Computed values

Calculations on Rb3Ba2CeO6 (rubidium barium cerium oxide) (C2/m, No. 12) with DFT-r2SCAN yield a magnetic moment of 0.1 μB per atom.